Calculated properties

r2SCAN+rVV10 run on monoclinic K2PbCl8 (potassium lead chloride) [C2/m, No. 12] finished: shortest Cl–Cl distance = 2.05 Å, nearest-neighbour bond length d(Pb–Cl) = 2.53 Å, nearest-neighbour bond length d(K–Cl) = 3.06 Å
DFT (r2SCAN) run on rhombohedral Fe4Ru8GaSi3 (iron ruthenium gallium silicide) [R-3m, No. 166] finished: bulk modulus K = 260 GPa
DFT (r2SCAN) run on Zn2Ga4Al3 [P3m1] finished: interband imaginary permittivity ε″ at 0.5 eV = 337, interband imaginary permittivity ε″ at 0.75 eV = 141, interband imaginary permittivity ε″ at 1 eV = 72, interband imaginary permittivity ε″ at 1.25 eV = 47, interband imaginary permittivity ε″ at 1.5 eV = 27, interband imaginary permittivity ε″ at 2 eV = 10
DFT (r2SCAN) run on orthorhombic BaCu2Al3 intermetallic [Cmcm, No. 63] finished: mean imaginary dielectric constant ε₂ due to interband transitions at wavelengths of 800 to 2500 nm = 30
GW (G0W0 from r2SCAN) run on Ba2MgIrO6 [Fm-3m] finished: calculated VBM–CBM gap = 1.38 eV
r2SCAN+rVV10 shifted to the HSE06 gap run on triclinic C30H36Br2N2O4 [P-1, No. 2] finished: n (λ = 589 nm, E at 45° to a) = 1.58, index of refraction at 40° to the b-axis for a wavelength of 589 nm = 2.02, n (λ = 589 nm, E at 47° to a) = 2.14
DFT (r2SCAN) run on Hf2NiCu3In2 [P3m1] finished: N(EF) = 0.34 per eV per atom
r2SCAN+U run on monoclinic Tl2PbNi2O6 (thallium lead nickel oxide) [C2/m, No. 12] finished: (ρλ)_max (worst transport axis) = 64.7 ×10⁻¹⁶ Ω m², transport spin polarisation = 26 %
r2SCAN shifted to the HSE06 gap run on sørensenite (Na4Be2SnSi6O18·2H2O) finished: index of refraction for 589 nm light polarized perpendicular to the bc-plane = 1.56, refractive index n in the crystallographic c direction at λ = 589 nm = 1.57, index of refraction for b-polarized light (589 nm) = 1.57 [lab value: refractive index 1.585 (sorensenite, single crystal, at 589 nm, middle principal value, Nakalaq sample), refractive index 1.584 (sorensenite, at 589 nm, greatest principal value)]
DFT (r2SCAN) run on orthorhombic YRuRh intermetallic [Imma, No. 74] finished: electric field gradient (EFG) Vzz at yttrium nuclei = -2.22 ×10²¹ V/m², EFG asymmetry parameter η at the Y site = 0.63, electric field gradient (EFG) Vzz at ruthenium nuclei = 9.40 ×10²¹ V/m², EFG asymmetry parameter η at the Ru site = 0.45, absolute value of the nuclear quadrupole coupling constant of ruthenium = 105 MHz, highest ν_NQR(Ru) = 30.2 MHz
DFT (r2SCAN) run on orthorhombic ScRuRhIn intermetallic [Pmmm, No. 47] finished: single-crystal elastic constant C11 = 243 GPa, single-crystal elastic constant C12 = 121 GPa, single-crystal elastic constant C13 = 138 GPa, single-crystal elastic constant C22 = 259 GPa, single-crystal elastic constant C23 = 114 GPa, single-crystal elastic constant C33 = 257 GPa
DFT (r2SCAN) run on AgInGeS3 [Cmcm] finished: Ag 4d orbital occupancy per atom = 9.8, barycentre of the filled part of the Ag 4d band referenced to the valence band edge Ev = -3.79 eV, In 5s orbital occupancy per atom = 0.9, barycentre of the filled part of the In 5s band referenced to the valence band edge Ev = -6.37 eV, In 5p orbital occupancy per atom = 1.6, Ge 4s orbital occupancy per atom = 1.8